{"compound": "CaIn2O4", "space_group": "Cmcm", "system": "holes", "method": "r²SCAN with spin–orbit coupling", "Seebeck coefficient α for a doping density of 1e+18/cm³ at 900 K [μV K⁻¹]": 853, "Seebeck coefficient α for a doping density of 1e+19/cm³ at 900 K [μV K⁻¹]": 655, "Seebeck coefficient α for a doping density of 1e+20/cm³ at 900 K [μV K⁻¹]": 456, "Seebeck coefficient α for a doping density of 1e+21/cm³ at 900 K [μV K⁻¹]": 259}
{"compound": "tetragonal Hg₂SnSe₄ (mercury tin selenide)", "space_group": "I-4, No. 82", "system": "electrons", "method": "r²SCAN with spin–orbit coupling", "remark": "The undoped crystal's own electrons and holes change the coefficient by 10 μV/K or more up to 10¹⁸ per cm³ at 900 K, and the second set's often at heavier doping and lower temperature too. Those values hang on the gap, and on giving electrons and holes the same relaxation time. r2SCAN usually makes a gap too narrow. HSE06 gives these bands a gap of 0.91 eV", "Seebeck coefficient α for a doping density of 1e+18/cm³ at 900 K [μV K⁻¹]": -252, "Seebeck coefficient α for a doping density of 1e+19/cm³ at 900 K [μV K⁻¹]": -164}
{"compound": "orthorhombic Ag₂SnSeS₂", "space_group": "Cmc2₁, No. 36", "system": "holes", "method": "HSE06 with spin–orbit coupling", "Seebeck coefficient α for a doping density of 1e+18/cm³ at 900 K [μV K⁻¹]": 676, "Seebeck coefficient α for a doping density of 1e+19/cm³ at 900 K [μV K⁻¹]": 540, "Seebeck coefficient α for a doping density of 1e+20/cm³ at 900 K [μV K⁻¹]": 344, "Seebeck coefficient α for a doping density of 1e+21/cm³ at 900 K [μV K⁻¹]": 160}
{"compound": "tetragonal SrGaAlTe₄ (strontium gallium aluminum telluride)", "space_group": "P4/nbm, No. 125", "system": "electrons", "method": "HSE06 with spin–orbit coupling", "Seebeck coefficient α for a doping density of 1e+18/cm³ at 900 K [μV K⁻¹]": -468, "Seebeck coefficient α for a doping density of 1e+19/cm³ at 900 K [μV K⁻¹]": -275, "Seebeck coefficient α for a doping density of 1e+20/cm³ at 900 K [μV K⁻¹]": -119}
{"compound": "Cd2Sn2Sb3P", "space_group": "C2", "system": "electrons", "method": "HSE06 with spin–orbit coupling", "Seebeck coefficient α for a doping density of 1e+18/cm³ at 900 K [μV K⁻¹]": -157, "Seebeck coefficient α for a doping density of 1e+19/cm³ at 900 K [μV K⁻¹]": -144}
{"compound": "monoclinic potassium fluoroselenite (KSeO₂F)", "space_group": "P2₁/m, No. 11", "system": "electrons", "method": "r²SCAN with spin–orbit coupling", "Seebeck coefficient α for a doping density of 1e+18/cm³ at 900 K [μV K⁻¹]": -780, "Seebeck coefficient α for a doping density of 1e+19/cm³ at 900 K [μV K⁻¹]": -581, "Seebeck coefficient α for a doping density of 1e+20/cm³ at 900 K [μV K⁻¹]": -383, "Seebeck coefficient α for a doping density of 1e+21/cm³ at 900 K [μV K⁻¹]": -188}
{"compound": "rhombohedral Zn₃Al₂SeS₅", "space_group": "R3, No. 146", "system": "electrons", "method": "HSE06 with spin–orbit coupling", "Seebeck coefficient α for a doping density of 1e+18/cm³ at 900 K [μV K⁻¹]": -468, "Seebeck coefficient α for a doping density of 1e+19/cm³ at 900 K [μV K⁻¹]": -277, "Seebeck coefficient α for a doping density of 1e+20/cm³ at 900 K [μV K⁻¹]": -146}
{"compound": "tetragonal Ag₂GeP₂", "space_group": "I-42d, No. 122", "system": "electrons", "method": "r²SCAN with spin–orbit coupling", "remark": "The undoped crystal's own electrons and holes change the coefficient by 10 μV/K or more up to 10¹⁹ per cm³ at 300 K, up to 10¹⁹ at 600 K and up to 10²⁰ at 900 K, and the second set's often at heavier doping and lower temperature too. Those values hang on the overlap, and on giving electrons and holes the same relaxation time. r2SCAN can close a real gap. HSE06 gives these bands a gap of 0.19 eV", "Seebeck coefficient α for a doping density of 1e+18/cm³ at 900 K [μV K⁻¹]": -18, "Seebeck coefficient α for a doping density of 1e+19/cm³ at 900 K [μV K⁻¹]": -45, "Seebeck coefficient α for a doping density of 1e+20/cm³ at 900 K [μV K⁻¹]": -99}